Computed values

Mg6ZnMnO8 (P4/mmm, No. 123) by r2SCAN+U => modulus of rigidity (G) 114 GPa, E 278 GPa
Sc5BSe4 (R-3m, No. 166) by r2SCAN+rVV10 => modulus of rigidity (G) 50 GPa, E 126 GPa
Sc4GaS3 (P63/mmc, No. 194) by r2SCAN => modulus of rigidity (G) 58 GPa, E 144 GPa
GdV2O4 (Fddd, No. 70) by r2SCAN+U => modulus of rigidity (G) 71 GPa, E 188 GPa
Sc2ReSi2 (C2/m, No. 12) by r2SCAN => modulus of rigidity (G) 71 GPa, E 180 GPa
Sc2Rh3Ge5 (C2/c, No. 15) by r2SCAN => modulus of rigidity (G) 44 GPa, E 120 GPa
Li2Ba2In (C2/c) by r2SCAN => modulus of rigidity (G) 7 GPa, E 18 GPa
Cu2SnTe3 (Imm2, No. 44) by r2SCAN => modulus of rigidity (G) 23 GPa, E 61 GPa
LaHTe (P-6m2, No. 187) by r2SCAN => modulus of rigidity (G) 44 GPa, E 108 GPa
Mn3Cr(PO4)4 (P-1, No. 2) by r2SCAN+U => modulus of rigidity (G) 63 GPa, E 156 GPa
HfCu2 (Imma, No. 74) by r2SCAN => modulus of rigidity (G) 44 GPa, E 121 GPa
Li2HgBi (I4/mmm, No. 139) by r2SCAN+rVV10 => modulus of rigidity (G) 17 GPa, E 44 GPa